Calculated properties

RbCuPdF5 (011) in Imma, orthorhombic, terminated by half a layer of Cu, with RbF2 beneath by r²SCAN -> E_surf 0.52 J m-2
TiSnO4 in Cmmm, (010) surface, ending in O over TiSnO2 by r²SCAN -> E_surf 0.96 J m-2
CaIrIn4 (001) in Pmma, orthorhombic, Ca-terminated, with 2 In beneath by r²SCAN -> E_surf 0.93 J m-2
Ta2Mo2C3 (201) in C2/m, monoclinic, Mo-terminated, with C beneath by r²SCAN -> E_surf 2.12 J m-2
La2CF2 in P-3m1, (0001) surface, ending in F over La by r²SCAN -> E_surf 0.33 J m-2
NiAs-type chromium(II) selenide (0001), terminated by half a layer of Se, with Cr beneath by r²SCAN -> E_surf 0.80 J m-2
CsBrF (101) in I4/mmm, tetragonal, Cs-terminated, with F beneath by r²SCAN+rVV10 -> E_surf 0.29 J m-2
BaAu2S2 in I41/amd, (001) surface, ending in half a plane of BaS2 over 2 Au by r²SCAN+rVV10 -> E_surf 0.71 J m-2
SrNi2P4 (111) in Fddd, orthorhombic, Sr-terminated, with 2 P beneath by r²SCAN -> E_surf 0.88 J m-2
CoGeS (100) in P2_1/c, monoclinic, Ge-terminated, with Co beneath by r²SCAN -> E_surf 1.06 J m-2
Mg2NiTa2O8 (100) in C2/c, monoclinic, Mg-terminated, with O beneath by r²SCAN+U -> E_surf 1.11 J m-2
D019 Fe3Ga in P63/mmc, (10-10) surface, ending in FeGa over 2 Fe by r²SCAN -> E_surf 1.75 J m-2
Y6IrO12 (0001) in R-3, rhombohedral, terminated by 3 O, with 3 O and 3 Y beneath by r²SCAN -> E_surf 0.91 J m-2
CdSiAs2 in P-4m2, (112) surface, ending in As over CdSi by r²SCAN -> E_surf 0.47 J m-2
K3LiP2O7 (110) in C222_1, orthorhombic, O-terminated, with Li and O beneath by r²SCAN -> E_surf 0.50 J m-2
Y2PTe (10-10) in P6_3/mmc, hexagonal, terminated by Te (out of Y2Te), with 2 Y (out of Y2Te) and 2 P beneath by r²SCAN+rVV10 -> E_surf 1.07 J m-2
ScTi4N5 (001) in Immm, orthorhombic, terminated by half a layer of ScN, with TiN beneath by r²SCAN -> E_surf 2.05 J m-2
Sr2Sn (100) in Pnma, orthorhombic, Sr-terminated, with Sr beneath by r²SCAN -> E_surf 0.68 J m-2
downeyite (selenium(IV) oxide), (201)-oriented surface, O-terminated, with Se beneath by r²SCAN+rVV10 -> E_surf 0.38 J m-2
BaAu2GeS4 (010) in C222_1, orthorhombic, Ba-terminated, with 2 S beneath by r²SCAN -> E_surf 0.40 J m-2
BaMg2Pt2 (101) in I4/mmm, tetragonal, terminated by half a layer of Ba, with Mg beneath by r²SCAN -> E_surf 0.94 J m-2
gadolinium aluminate (GdAlO3) in Imma, orthorhombic, (121)-oriented surface, terminated by 2 O, with O beneath by r²SCAN -> E_surf 1.53 J m-2
SrZnBi2 (101) in I4/mmm, tetragonal, terminated by half a layer of Bi, with Bi and Zn beneath by r²SCAN+rVV10 -> E_surf 0.60 J m-2
BaAg2BiP (100) in P4/nmm, tetragonal, BaAg2BiP-terminated, with BaAg2BiP beneath by r²SCAN+rVV10 -> E_surf 0.72 J m-2